Simulation summary

| Compound | System | Functional | Remark | C 1s XPS binding energy referred to the vacuum level of the surface before adsorption and calibrated to a single measured peak [eV] |
|---|---|---|---|---|
| silanol-terminated SiO<sub>2</sub> (α-cristobalite, (101) face) with 4.9 single ≡Si–OH sites per nm² | C atom (in C16H36MgN4; bonded to 2 N and C; one of 2 alike) of reacted bis(N,N'-diisopropylacetamidinato)magnesium (turned into C16H36MgN4 (with H2 from the slab, on O)), coverage 0.61 × 10¹⁴ cm⁻² | HSE06 ΔSCF on r2SCAN+rVV10 geometries | its lab check passed, but had no case like this; other products may be lower | 293.31 |